Simulation summary

- amorphous In-Ga-Zn oxide (In:Ga:Zn = 1:1:4), O atom (bonded to 1 Ga and 3 Zn; 3.10 Å from the defect) at an O vacancy holding one H (charge -1; as H on metal; the missing O was bonded to 1 Ga and 3 Zn; nearest metals Ga at 1.7 Å, Zn at 2.0 Å, Zn at 2.5 Å, Zn at 2.6 Å and Zn at 3.3 Å): r2SCAN meta-GGA (remark: such values missed their lab check; a learned potential made the glass; it may ionize in a larger cell; metals trap two of the electrons, and in HSE06 such forms are almost never as stable as charge +1; includes a lasting rearrangement of the glass) ¹⁷O quadrupole coupling C_Q (eQV_zz/h) -2.27 MHz, EFG tensor asymmetry 0.25